Q: What does HSE06 give for the Mg_Al–B_Al center in wurtzite AlN (P63mc, #186) (charge +1, spin 1, about Cs symmetry, nucleus: Al with 4 N at 1.87 to 1.92 Å, 1.92 Å from the atom with the most spin)?
A: The ²⁷Al CQ is 5.57 MHz, the EFG asymmetry parameter η is 0.06, the ∫(ρ↑ − ρ↓) dV over the atom's Voronoi cell is 0.002 electrons, the atomic s spin population ρs (PAW sphere) is -0.003 electrons, the PAW-sphere p spin population of the atom is -0.005 electrons and the d-orbital spin population in the atom's PAW sphere is 0.004 electrons.